When FeN2Se2 (C2/m) is calculated with r²SCAN+rVV10, the CIE 1976 lightness is 61, the a* value is 11, the CIE b* is -5 and the CIELAB chroma C* is 12.
When Ag1 Rh2 Y3 (P4/mmm) is calculated with r²SCAN, the CIE 1976 lightness is 73, the a* value is 7, the CIE b* is 11 and the CIELAB chroma C* is 13.
When ZnAs (zinc monoarsenide) (P-1) is calculated with r²SCAN, the CIE 1976 lightness is 71, the a* value is -1, the CIE b* is -1 and the CIELAB chroma C* is 1.
When SrAuGe (Pmmm) is calculated with r²SCAN, the CIE 1976 lightness is 76, the a* value is -8, the CIE b* is 12 and the CIELAB chroma C* is 14.
When La3 Sn1 Te2 (Immm) is calculated with r²SCAN+rVV10, the CIE 1976 lightness is 66, the a* value is -2, the CIE b* is 5 and the CIELAB chroma C* is 6.
When B8 Sc1 V3 (P6/mmm) is calculated with r²SCAN, the CIE 1976 lightness is 78, the a* value is 0.00, the CIE b* is 0.00 and the CIELAB chroma C* is 0.00.
When Au1 Bi1 (P6_3/mmc) is calculated with r²SCAN+rVV10, the CIE 1976 lightness is 79, the a* value is 8, the CIE b* is 2 and the CIELAB chroma C* is 8.
When Nb3Ru4Al (P4/mmm) is calculated with r²SCAN, the CIE 1976 lightness is 79, the a* value is -1, the CIE b* is -3 and the CIELAB chroma C* is 3.
We ran r²SCAN on Nb4 Ta1 Zn1 (P4/mmm) and found that its CIE 1976 lightness is 81, its a* value is -1, its CIE b* is 5 and its CIELAB chroma C* is 5.
When Sc6CoRu (I4/mmm) is calculated with r²SCAN, the CIE 1976 lightness is 73, the a* value is 0.00, the CIE b* is 1 and the CIELAB chroma C* is 1.
When Ag3 Ca2 Mg1 (P-3m1) is calculated with r²SCAN, the CIE 1976 lightness is 93, the a* value is -1, the CIE b* is 8 and the CIELAB chroma C* is 8.
When Ag2 Ca1 Ge2 (I4/mmm) is calculated with r²SCAN, the CIE 1976 lightness is 69, the a* value is -2, the CIE b* is -6 and the CIELAB chroma C* is 6.
When B2 Mo1 Nb2 (P4/mbm) is calculated with r²SCAN, the CIE 1976 lightness is 78, the a* value is -1, the CIE b* is -1 and the CIELAB chroma C* is 1.
We ran r²SCAN on Ag1 Au4 Ga2 La1 (R-3m) and found that its CIE 1976 lightness is 84, its a* value is 2, its CIE b* is 5 and its CIELAB chroma C* is 5.
We ran r²SCAN on Ba2 Ga7 Ni1 (P-4m2) and found that its CIE 1976 lightness is 80, its a* value is 2, its CIE b* is 2 and its CIELAB chroma C* is 3.
When P1 S5 Sc5 (C2/m) is calculated with r²SCAN, the CIE 1976 lightness is 49, the a* value is -3, the CIE b* is -12 and the CIELAB chroma C* is 13.
We ran r²SCAN on Al3 Ni1 Rh2 (P4/mmm) and found that its CIE 1976 lightness is 73, its a* value is 1, its CIE b* is 4 and its CIELAB chroma C* is 4.
We ran r²SCAN on Ir2 Mg6 Zn1 (P4_2/mnm) and found that its CIE 1976 lightness is 78, its a* value is 3, its CIE b* is 2 and its CIELAB chroma C* is 3.
When Ba4 Bi7 In6 (Im-3m) is calculated with r²SCAN+rVV10, the CIE 1976 lightness is 82, the a* value is -1, the CIE b* is 0.00 and the CIELAB chroma C* is 1.
When Ag1 Ge4 Pd3 Y2 (P-4m2) is calculated with r²SCAN, the CIE 1976 lightness is 75, the a* value is 7, the CIE b* is 7 and the CIELAB chroma C* is 10.
When PdTe2 (palladium ditelluride) (P-3m1) is calculated with r²SCAN+rVV10, the CIE 1976 lightness is 91, the a* value is -1, the CIE b* is 3 and the CIELAB chroma C* is 3.
We ran r²SCAN on Ag2 Al1 Ba2 (C2/c) and found that its CIE 1976 lightness is 83, its a* value is -3, its CIE b* is 11 and its CIELAB chroma C* is 12.
We ran r²SCAN on Cu1 Rh6 Zn1 (C2/m) and found that its CIE 1976 lightness is 90, its a* value is -1, its CIE b* is 3 and its CIELAB chroma C* is 3.
When Ag2 Ca3 Pd2 (Cmmm) is calculated with r²SCAN, the CIE 1976 lightness is 78, the a* value is 0.00, the CIE b* is 9 and the CIELAB chroma C* is 9.